Computed values

Pb₂SiGeC₂ in P3m1 by r2SCAN+rVV10 (remark: doubtful: it includes the strain energy of another functional's geometry) => energy of mixing from Pb2SiGe3 and Pb2SiC3 in the P3m1 structure -79.50 meV/atom